Simulation summary

We ran transition-state theory on ωB97M-V//r2SCAN+rVV10 on the reaction O-H* + InMe3 → O-InMe2* + CH4 (InMe3 = trimethylindium) on OH-terminated amorphous SiO2 (4.1 OH nm⁻²) (1.45 nm² cell, gas at 10 Pa) (remark: r2SCAN+rVV10 missed its lab check on sticking probabilities; one patch of a glass that a learned potential made; the slab has a lower form) and found that its log10 of the site-normalized net reaction rate in s⁻¹ at 150 °C, with competing channels neglected is 3.8, its log10 of the site-normalized net reaction rate in s⁻¹ at 250 °C, with competing channels neglected is 2.9, its log10 of the site-normalized net reaction rate in s⁻¹ at 350 °C, with competing channels neglected is 2.3 and its log10 of the site-normalized net reaction rate in s⁻¹ at 450 °C, with competing channels neglected is 1.9. When gaseous Ti(iPr)(OMe)3 is calculated with PBE0-D3(BJ), the dipole moment is 1.58 D, the HOMO eigenvalue is -6.35 eV, the calculated H-L gap is 5.92 eV, the E_ZPVE is 569.7 kJ/mol, the standard entropy S° at 298 K is 557 J/(mol K) and the harmonic frequency of the strongest IR band is 1205 1/cm. We ran HSE06 (relaxed in HSE06) on the F_O defect in a-In-Ga-Zn-O with a cation ratio of In:Ga:Zn = 2:1:1 (at an O site originally bonded to Zn at 1.91 Å, Zn at 1.95 Å, In at 2.18 Å, In at 2.28 Å, Fermi level at the conduction band minimum, against ½F2 and ½O2) (remark: a learned potential made the glass; not checked against measurements; one site in one model) and found that its E_f (q = +1) is -0.89 eV. When a Ti interstitial defect in Ge (in the growth that favours it most, with chemical potentials relative to the elements of -1.34 eV for Ti) is calculated with r2SCAN with HSE06 band edges (remark: an unsure finite-size correction; a lower state may be missing; the defect may not keep this charge in a larger cell; not checked against measurements), the formation energy at the VBM for charge state +3 is 3.00 eV. We ran DFT-HSE06 on OH-for-S substitution in a free-standing octahedral (1T) PtS2 monolayer (remark: such values missed their lab check) and found that its (+/0) level relative to the valence band maximum is 1.39 eV, its donor ionization energy (+/0) is 1.30 eV, its absolute (+1/0) transition level (vacuum level = 0) is -5.62 eV, its acceptor ionization energy (0/-) is 2.22 eV, its (0/-) level's depth below the conduction band minimum is 0.46 eV and its absolute (0/-1) transition level (vacuum level = 0) is -4.79 eV. We ran ωB97M-V//r2SCAN+rVV10 on SiH2Cl2 on pristine cubic (bixbyite) In2O3(111) (coverage 0.56 per nm², reacted: split into SiH2Cl (on O) and Cl (on In), 1 Si-Cl bond opened) (remark: not checked against measurements; other products may be lower) and found that its reactive chemisorption energy, gas-phase reference (negative = exothermic) is -3.24 eV. When strontium-doped HfO2 in the polar Pca2_1 phase, Sr on 3.12% of cation sites with compensating V_O on 1.56% of O sites ((001) film at 0% biaxial strain, one quasi-random Hf31SrO63 cell) is calculated with DFT-r2SCAN (remark: not checked against measurements), the mean strain-clamped static permittivity, electronic plus ionic is 21.8, the clamped out-of-plane dielectric constant of the film (static) is 22.7, the ε∞ (mean) is 4.65, the low-frequency dielectric constant along [100], the long axis, at constant strain is 19.5, the εb at fixed strain (static) is 23.1 and the clamped static relative permittivity along the polar axis c is 22.7. We ran r2SCAN+rVV10 on a cluster of 5 Mn atoms on a 1L h-BN sheet (unreacted with the surface) (remark: this method missed its lab check; the flat form may be barely stable, or a saddle; its magnetic state differs between methods) and found that its energy of the heaped or upright form less the flat-lying form is -1.45 eV. We ran scalar-relativistic CCSD(T) on the Ni–Y pair (neutral atoms, isolated) (lowest electronic state found, relative to the separate atoms) (remark: not checked against measurements; less sure, as one determinant describes the pair poorly) and found that its interaction potential at an internuclear distance of 1 Å is 103.0 eV, its interaction potential at an internuclear distance of 1.1 Å is 62.09 eV and its interaction potential at an internuclear distance of 1.2 Å is 37.06 eV. When the etch step *Hf + *OH + HF(g) + NH3(g) → *Hf-F + H2O(g) + NH3(g) (HF turning OH into H2O, with NH3 as the proton's relay) on hydroxylated monoclinic HfO2(-111) bearing 2.3 μ1-OH, 2.3 bridging OH and 2.3 H2O per nm² (1.31 nm² cell) is calculated with HSE06-D3(BJ)//r2SCAN+rVV10 (remark: not checked against measurements; a better way to the gas may need less; the product is barely a minimum), the E_des,total (both gaseous products) is 1.74 eV. We ran transition-state theory on r2SCAN+rVV10 on the reaction Hf(OtBu)4 → C16H35HfO4* + H* (by C-H scission; Hf(OtBu)4 = tetrakis(tert-butoxo)hafnium) at a full inhibitor layer of acetic acid (bound by AcOH → C2H3O2* + ½ H2; 7.4 per nm²), less one molecule per cell, on pristine W(110) (1.48 nm² cell, gas at 10 Pa) (remark: not checked against measurements; a higher saddle may lie on the way; assumes that the H is carried off; with estimated vibrations) and found that its log10 of the site-normalized net reaction rate in s⁻¹ at 150 °C, with competing channels neglected is -34.4, its log10 of the site-normalized net reaction rate in s⁻¹ at 250 °C, with competing channels neglected is -29.3 and its log10 of the site-normalized net reaction rate in s⁻¹ at 350 °C, with competing channels neglected is -25.8. When a Ga atom (with a share of the trapped electrons; neighbours O at 1.84, 1.94, 2.04 and 2.12 Å; nearest metal In at 2.76 Å; 1.73 Å from the defect) at an O vacancy (charge 0; the missing O was bonded to 3 In and 1 Ga; nearest metals Ga at 1.7 Å, In at 2.0 Å, In at 2.5 Å, In at 2.7 Å and In at 3.2 Å) in amorphous indium gallium oxide with an atomic In:Ga ratio of 1:1 is calculated with r2SCAN ΔSCF (remark: not checked against measurements; a learned potential made the glass; it may ionize in a larger cell), the Ga 2p core-level binding energy shift relative to the Ga average in the defect-free film is -0.88 eV. We ran r2SCAN-D4//ωB97X-D3(BJ) on the gas-phase ion-pair formation e⁻ + Ru(allyl)2(CO) → Ru(allyl)2⁻ + CO⁺ + e⁻ (remark: not checked against measurements) and found that its thermochemical threshold at 0 K is 14.92 eV. When Rh(211): Si2* → 2 Si* is calculated with harmonic transition-state theory on rev-vdW-DF2 (remark: this method missed its lab check on barriers; an adsorbate's atoms are at most weakly bonded to each other; the barrier may be too low, as DFT didn't follow the whole path), the log10(kf/s⁻¹) at 200 °C is 7.2, the log10(kf/s⁻¹) at 300 °C is 8.2 and the log10(kf/s⁻¹) at 400 °C is 8.9. We ran RPBE-D3//r2SCAN+rVV10 on adsorbed CF3COOH on Si(111):H with every surface Si site bearing one H (coverage 0.87 per nm², reacted: C2H2O2F3 (with H from the surface, on Si)) (remark: not checked against measurements; other products may be lower) and found that its reactive chemisorption energy, gas-phase reference (negative = exothermic) is -1.07 eV. When O_Al in γ-TiAl(110) (Al termination, depth 5.5 Å) (indices of the four-atom cell, O relaxes off the site) is calculated with RPBE on rescaled rev-vdW-DF2 geometries (remark: the same calculation in rev-vdW-DF2 missed its lab check on pure metals), the substitution energy ΔE_sub (O reservoir: H2O gas minus H2, Al reservoir: solid Al) is 0.86 eV. We ran DFT-r2SCAN on a Zn atom (bonded to 4 O; 3.67 Å from the defect) at an O vacancy holding one H (charge +1; as H on metal; the missing O was bonded to 2 In, 1 Ga and 1 Zn; nearest metals In at 2.0 Å, Zn at 2.2 Å, In at 2.8 Å, Ga at 3.3 Å and Ga at 3.5 Å) in a-InGaZnO4 (cooling rate 270 K/ps) (remark: not checked against measurements; a learned potential made the glass; includes a lasting rearrangement of the glass; without the cell's charged background, about 0.2 eV higher per unit of positive charge; with the core hole its sign may differ) and found that its Zn 1s binding energy shift in the initial-state approximation, relative to the Zn mean in the pristine film is -0.04 eV and its Zn 1s BE shift (initial state only, same atom, defective minus pristine) is 0.03 eV. When oxygen vacancy (V_O) in amorphous indium gallium zinc oxide with In:Ga:Zn = 5:1:3 (mean over O sites bonded to 2 In + 1 Ga) is calculated with DFT-r2SCAN (remark: a learned potential made the glass; not checked against measurements), the ΔE_site relative to the average oxygen site (charge +2) is 0.17 eV. When a Ga atom (with a share of the trapped electrons; neighbours O at 1.86, 1.90 and 1.94 Å; nearest metal In at 2.76 Å; 3.07 Å from the defect) at interstitial H (charge -1; as a hydroxyl; nearest metals Zn at 2.7 Å, Ga at 2.7 Å, Zn at 2.7 Å, In at 2.8 Å and In at 3.0 Å) in amorphous In-Ga-Zn-O (In:Ga:Zn = 4:2:3) is calculated with LAK on r2SCAN geometries (remark: such values missed their lab check; a learned potential made the glass; metals trap two of the electrons, and in HSE06 such forms are almost never as stable as charge +1; includes a lasting rearrangement of the glass), the ⁷¹Ga quadrupolar coupling constant C_Q is 17.8 MHz and the EFG tensor asymmetry is 0.70. When gaseous Ir(C5Me5)(cod) (name: (1,5-cyclooctadiene)(pentamethylcyclopentadienyl)iridium) is calculated with binary-encounter-Bethe (BEB) theory on Hartree-Fock orbitals with an ωB97M-V threshold (remark: not checked against measurements; Hartree-Fock's electronic state may differ from DFT's), the k_ion (Maxwellian electrons, kBT = 2 eV) is 2.2e-15 m³/s, the k_ion (Maxwellian electrons, kBT = 3 eV) is 1.3e-14 m³/s, the k_ion (Maxwellian electrons, kBT = 5 eV) is 7.2e-14 m³/s and the k_ion (Maxwellian electrons, kBT = 10 eV) is 3.5e-13 m³/s. We ran optB88-vdW//rev-vdW-DF2 on the reaction Al(N(CH3)2)(Me-amd)* → Al(Me-amd)* + N(CH3)2* on Al/Co-terminated CoAl(110) (Me-amd: N,N'-dimethylacetamidinate) (remark: the same calculation in rev-vdW-DF2 missed its lab check) and found that its intrinsic activation energy of the surface step, from the adsorbed reactant is 0.80 eV. We ran r2SCAN on HSE06 geometries on a N-for-O substitution adjacent to an O vacancy defect in ZnO (charge +2, spin 1/2, about Cs symmetry, nucleus: O with 4 Zn at 1.89 to 2.00 Å, 3.2 Å from the atom with the most spin, mean of 2 alike) (remark: in a test radical the isotropic part was over 25% off the all-electron value) and found that its isotropic ¹⁷O HFCC is -1.31 MHz and its A_dip(¹⁷O) (A∥ = A_iso + 2A_dip) is -2.05 MHz. When an O atom (bonded to 3 Ga; 3.07 Å from the defect) at interstitial H (charge -1; as a hydroxyl; nearest metals Zn at 2.4 Å, Zn at 2.5 Å, Zn at 2.6 Å, Zn at 2.8 Å and Ga at 2.8 Å) in amorphous gallium zinc oxide with an atomic Ga:Zn ratio of 2:1 is calculated with LAK on r2SCAN geometries (remark: such values missed their lab check; a learned potential made the glass; metals trap two of the electrons, and in HSE06 such forms are almost never as stable as charge +1; includes a lasting rearrangement of the glass), the C_Q (e²qQ/h) of ¹⁷O is 3.34 MHz. When gaseous Ta(tBu)F3 (name: (tert-butyl)trifluorotantalum) is calculated with ωB97M-V//ωB97X-D3(BJ) (remark: not checked against measurements), the adiabatic ionization energy (rearranged cation) is 6.51 eV. When the gas-phase reaction SiH2Me2 + H2O → SiH2Me(OH) + CH4 is calculated with PBE0-D3(BJ), the absolute wavenumber of the transition state's imaginary normal mode is 1333 1/cm, the dTS(O-H), breaking bond is 1.203 Å, the dTS(Si-C), breaking bond is 2.213 Å, the interatomic distance between carbon and hydrogen in the transition state, for the bond that forms is 1.392 Å and the interatomic distance between silicon and oxygen in the transition state, for the bond that forms is 1.917 Å. We ran HSE06 on r2SCAN geometries on an O atom (bonded to 1 In, 2 Ga and 2 Zn; to 1 In, 2 Ga and 1 Zn without the defect; 3.44 Å from the defect) at an O vacancy holding one H (charge -1; as H on metal; the missing O was bonded to 3 In and 1 Zn; nearest metals In at 1.7 Å, In at 2.1 Å, In at 2.5 Å, In at 2.7 Å and Zn at 3.7 Å) in amorphous In-Ga-Zn-O (In:Ga:Zn = 3:1:2) (remark: such values missed their lab check; a learned potential made the glass; it may ionize in a larger cell; metals trap two of the electrons, and in HSE06 such forms are almost never as stable as charge +1) and found that its C_Q (e²qQ/h) of ¹⁷O is 3.35 MHz. We ran PBE0-D3(BJ)//ωB97X-D3(BJ) on the product complex of the gas-phase protolysis Ni(CH2CHCH2)Cp + CH3OH → Ni(CH2CHCH2)(CH3O) + CpH (singlet) (remark: not checked against measurements) and found that its H(298 K) − ΣH(free reactants, 298 K) is 61.5 kJ/mol. When an O atom (bonded to C; O-C 1.15 Å) of intact adsorbed tricarbonyl(1,3-cyclohexadiene)ruthenium on bare Cu(111) surface (coverage 1.14 per nm²) is calculated with RPBE ΔSCF on r2SCAN+rVV10 geometries (remark: not checked against measurements; at best metastable, as a reacted form is lower), the core-level O 1s binding-energy shift (relative to O bonded to C in gaseous Ru(chd)(CO)3, after adding the adsorbate-free surface's work function) is -1.40 eV. When the CsCl-type RuAl Σ3 (112)[1-10] symmetric tilt boundary with interstitial F (1.15 solute atoms per nm²) is calculated with PBEsol + Landauer transport (remark: the same calculation in r2SCAN missed its lab check on pure metals' clean boundaries; may not be converged), the increase in resistance-area product over the clean boundary is 0.118 fΩ m², the Sharvin-corrected specific resistance is 0.740 fΩ m², the mean electron reflection probability is 50.3 % and the Landauer conductance divided by cross-sectional area is 0.6792 ×10¹⁵ S/m². We ran RPBE//r2SCAN+rVV10 on the reaction La* + 3 F* + TMEDA(g) → La vacancy + LaF3(TMEDA)(g) (TMEDA = tetramethylethylenediamine) at a top La atom (originally bonded to 9 F) on LaF3(0001) (1.33 nm² cell) (remark: not checked against measurements) and found that its overall energy of reaction per atom etched is 1.98 eV. When the etch step *AuBr + *Br → AuBr2(g) (the Au is an adatom, and takes Br from the terrace) on Au(111) with its terrace covered by 3.4 Br per nm² (1.16 nm² cell) is calculated with r2SCAN+rVV10 (remark: not checked against measurements), the surface reaction energy before product desorption is -0.50 eV. When an isolated pair of neutral Sn and Tl atoms (lowest electronic state found, classical scattering by the repulsive part of the potential, Tl striking Sn at rest, by laboratory energy) is calculated with scalar-relativistic r2SCAN (remark: not checked against measurements), the nuclear stopping cross section at 272 eV is 743 eV Å², the nuclear stopping cross section at 817 eV is 1480 eV Å², the nuclear stopping cross section at 2722 eV is 2860 eV Å² and the nuclear stopping cross section at 8165 eV is 4820 eV Å².